According to LC-ωPBE, trigonal LaLi3As2 (space group No. 164) has a calculated smallest direct gap of 5.597 eV.

At the HSE level, MgZn4Se5 (space group I-4m2) shows a calculated smallest direct gap of 2.602 eV and a hole mass (harmonic mean over directions) of 0.346 m_e.

According to HSE, monoclinic Cd2Pb2S3Te (space group No. 8) (+1.6% strain along the [010] axis, no transverse cell relaxation) has a calculated smallest direct gap of 1.773 eV, an energy relative to the unstrained cell of 2.135 meV/atom and a uniaxial stress, positive in tension of 1.599 GPa.

According to HSE, ZnAlAsSe (space group R3m) (-1.5% biaxial strain in the (0001) plane) has a calculated smallest direct gap of 2.470 eV.